Simulation summary

According to r²SCAN with a full core hole, an O atom (neighbours Zn at 1.97 Å (which has 5 O), Ga at 1.97 Å (4 O), In at 2.19 Å (3 O), In at 2.22 Å (6 O); 3.6 Å from the defect) at an O vacancy (charge 0; the missing O was bonded to 3 In; nearest metals In at 1.5 Å, In at 2.3 Å, In at 2.8 Å, In at 3.8 Å and In at 3.9 Å) in a-InGaZnO (In:Ga:Zn = 4:1:1) (broadening = 1 eV, energy calibrated to expt. ZnO peak) (remark: such values missed their lab check; a learned potential made the glass; includes a lasting rearrangement of the glass) has a photon energy at which the O K-edge absorption cross section first reaches 0.25 Mb of 532.18 eV, an O K-edge absorption centroid position in the 528–548 eV window of 538.57 eV, an O K-edge XAS peak position (1st of 3 peaks) of 534.4 eV, an energy of the 2nd of 3 peaks in the O K-edge XANES of 538.1 eV and an energy position of peak 3 of 3 in the O K-edge absorption spectrum of 542.9 eV. At the rev-vdW-DF2 level, the band of the bend of OH bonded to two Hf (the 3rd highest in wavenumber of 3 such; one mode per cell) at the reacting site before the step O-H* + HfCp2Cl2 → O-Hf(C5H5)2Cl* + HCl on hydroxylated monoclinic HfO2(-111), with 2.3 terminal OH and 2.3 bridging OH per nm² (1.3 nm² cell) (remark: such values missed their lab check in r2SCAN+rVV10; other bonds also changed, which the equation doesn't show; less sure, as it couples to atoms that were held) shows a harmonic vibrational frequency of 530 cm^-1. At the r²SCAN with HSE06 band edges level, Mo_{Si} in Si2CN4 (Aea2) shows an upper limit of the stable charge-state range of 2 e. According to r²SCAN+rVV10 on r²SCAN geometries, an extra Sn atom in PSG with P:Si = 1:8 (0 charge state, average over supercells) (remark: not checked against measurements; the glass is a bond-switching model; a lower path may be missing; charge or spin leaves the guest in some cells) has an E_m for migration 10 Å away from the lowest-energy site of 3.25 eV.